Task: estimate the RPBE//r2SCAN+rVV10 result for the etch step (*O)2ZrF2 + HCl(g) → (*O)ZrClF2···*OH (HCl adding across the Zr-O back bond; once the site has reacted with 1 HF; Zr in place of the reacting Si atom; the site also has a dative bond to *OH) on hydroxylated (101) face of α-cristobalite (SiO2) bearing 4.9 Q³ silanols per nm² (lateral cell size: 1.63 nm²) (remark: r2SCAN+rVV10 missed its lab check on barriers).
Answer: activation energy from the adsorbed state 0.22 eV, relative TS energy (separated reactants = 0) 0.27 eV, reverse activation energy 0.29 eV and overall activation energy (maximum energy increase from any state to any subsequent state) 0.27 eV

Task: estimate the HSE06-D3(BJ)//r2SCAN+rVV10 with a ωB97M-V cluster correction result for the reaction NH3(g) → NH2* + H* (dissociative adsorption) at the two atoms of one dimer (bare Si and bare Si) on otherwise H-passivated Si(001)-2×1 surface (2.36 nm² simulation cell) (remark: r2SCAN+rVV10 missed its lab check on barriers).
Answer: activation energy from the adsorbed state 1.03 eV, saddle-point energy relative to the separated reactants -0.43 eV and reverse activation energy 2.07 eV

Q: What does HSE06-D3(BJ)//r2SCAN+rVV10 give for the reaction O-H* + HfCl4 → O-HfCl3* + HCl (first ligand exchange) on hydroxylated alpha-Al2O3 (0001) surface with 15.3 bridging OH groups per square nanometre (1.37 nm² simulation cell) (remark: r2SCAN+rVV10 missed its lab check on barriers)?
A: The activation energy from the adsorbed state is 1.15 eV and the saddle-point energy relative to the separated reactants is -1.79 eV.

Task: estimate the HSE06-D3(BJ)//r2SCAN+rVV10 result for the reaction H2O(g) → OH* + H* (dissociative adsorption) at the two atoms of one dimer (bare Ge and bare Ge) on unpassivated, adsorbate-free Si(001) surface, 2×1 (2.36 nm² simulation cell) (remark: r2SCAN+rVV10 missed its lab check on barriers; the adsorbed state is at another site).
Answer: activation energy from the adsorbed state 1.21 eV

Q: What does r2SCAN+rVV10 give for the reaction nPrCOOH → C4H7O* + O* + H* (in which further bonds part too; nPrCOOH = butanoic acid) on clean molybdenum (110) surface (1.12 nm² periodic slab model) (remark: this method missed its lab check on barriers)?
A: The activation barrier from the adsorbed state is 0.48 eV and the ETS − E(separated reactants) is -1.58 eV.

Q: What does PBE0-D3(BJ) on r2SCAN+rVV10 geometries give for the reaction Si-N + H2S → Si-SH + H-N of one molecule with one Si-N bond in amorphous phase of Si3N4 (for the bond that gave the lowest TS in the search) (remark: barely checked against measurements; a learned potential made the glass; probably about 0.2 eV too low, to judge by coupled cluster on molecules; the molecule may have easier ways to react; the molecule is no longer intact at the start)?
A: The activation energy Ea from the lowest-energy pre-reaction state at the bond is 0.44 eV.

Task: estimate the rev-vdW-DF2//r2SCAN+rVV10 result for the reaction Mg(C5H5)2(g) + H* → MgC5H5* + C5H6(g) (exchange with a surface group; the molecule's C atom bonds to the surface group's H atom, and the rest of the molecule stays on the surface) at a surface N atom on GaN (000-1) face covered with adsorbed hydrogen (0.75 ML H coverage, 1.05 nm² surface cell) (remark: not checked against measurements; a lower path may exist).
Answer: energy barrier measured from an intermediate 1.32 eV, saddle-point energy relative to the separated reactants 0.41 eV and reverse activation barrier with an intermediate as starting state 0.58 eV

Task: estimate the RPBE//r2SCAN+rVV10 result for the reaction C-H* + MoO2Cl2 → C-MoO2Cl* + HCl (ligand exchange on a hydrogen-ended surface) on diamond(111), with one H on each top C atom (0.88 nm² cell) (remark: not checked against measurements).
Answer: activation energy from the adsorbed state 3.95 eV, saddle-point energy relative to the separated reactants 4.05 eV, reverse barrier from the adsorbed products 1.66 eV and energetic span δE, max(Ej − Ei) with state j after state i, desorption included 4.05 eV

Task: estimate the rev-vdW-DF2//r2SCAN+rVV10 result for the etch step CH3F(g) → CH3 (on 1 O) + F (on 1 Mg) (CH3F breaking its C-F bond) on clean MgO(100) surface (lateral cell size: 1.41 nm²) (remark: not checked against measurements).
Answer: activation energy from the adsorbed state 2.07 eV, relative TS energy (separated reactants = 0) 1.74 eV, reverse activation energy 1.98 eV and overall activation energy (maximum energy increase from any state to any subsequent state) 2.07 eV

Q: What does RPBE//r2SCAN+rVV10 give for the reaction H* + H* → H2(g) (recombinative desorption) at the two atoms of one dimer (In-H and P-H) on otherwise clean InP(001)-2×4 with mixed dimers (2.77 nm² cell) (remark: r2SCAN+rVV10 missed its lab check on barriers)?
A: The activation energy is 1.32 eV and the reverse barrier from the adsorbed products is 1.19 eV.